DFT results

Compound & Space group & Case & Theory & Typical distance from In to the nearest In [Å] & Typical distance from In to the nearest Mo [Å] & Typical distance from Mo to the nearest Mo [Å] \\
\hline
Mo & Im$\bar{3}$m & indium atoms randomly occupying molybdenum lattice sites, defect-to-lattice-site ratio 12.0:100 & PBEsol & 3.00 & 2.76 & 2.64 \\